Formula	System	Method	Mean bond length from Ru to the ligand's alcohol OH [Å]	Mean bond length from Ru to water [Å]	Number of hydrogen bonds donated to the outer waters	Number of hydrogen bonds accepted from the outer waters
Ru(C2H6O2)(H2O)4³⁺ (aq)	octahedral, doublet, ligand bound by 2 alcohol OH, protonated at coordinated alcohol O ×2; ligand, in any protonation state: ethylene glycol	B3LYP-D4/C-PCM with 12 explicit outer waters	2.055	2.052	10	2